Simulation summary

DFT (PBEsol) gives a (110) slab of ordered Ge0.5Si0.5O2 (C2221) (15.0 Å thick) a surface energy of 0.96 J m⁻².
SevenNet-l3i5 (machine-learned potential) predicts that the (110) surface of TiTaGe2Si2 (F222) (4.2 Å film) has a surface energy of 1.12 J m⁻².
MACE-MPA-0 (machine-learned potential) predicts that a (010) slab of TaNbO5 (P21/m) (7.7 Å thick) has a surface energy of 0.60 J m⁻².
optB88-vdW gives a (010) slab of W3GeSi5 (Fmm2) (20.5 Å thick) (remark: doubtful: it includes the strain energy of another functional's geometry) a surface energy of 2.43 J m⁻².
DFT (PBEsol) gives a (110) slab of rock-salt ZnO (9.0 Å thick) a surface energy of 1.60 J m⁻².
PBEsol+U gives a (111) slab of cuprite Cu2O (4.9 Å thick) (remark: doubtful: it includes the strain energy of another functional's geometry) a surface energy of 0.91 J m⁻².
DFT (PBEsol) gives a (010) slab of Ge2BiSbTe5 (Cm) (12.1 Å thick) a surface energy of 0.22 J m⁻².
PET-OMat-S (machine-learned potential) predicts that a (001) slab of monoclinic AlNbO4 (C2/m) (12.3 Å thick) has a surface energy of 0.68 J m⁻².
PW91 gives the (010) surface of W3Ge2Si4 (C2/m) (4.6 Å film) (remark: doubtful: it includes the strain energy of another functional's geometry) a surface energy of 1.95 J m⁻².
CHGNet 0.3.0 (machine-learned potential) gives the (110) surface of LuAu2In (Fm-3m) (7.4 Å film) a surface energy of 0.39 J m⁻².
r²SCAN+D3(BJ) predicts that a (11-20) slab of ordered Ga0.5Al0.5N (P3m1) (6.3 Å thick) (remark: doubtful: it includes the strain energy of another functional's geometry) has a surface energy of 2.42 J m⁻².
DFT (LDA) gives a (11-20) slab of GaVC2 (P63mc) (6.6 Å thick) (remark: doubtful: it includes the strain energy of another functional's geometry) a surface energy of 2.17 J m⁻².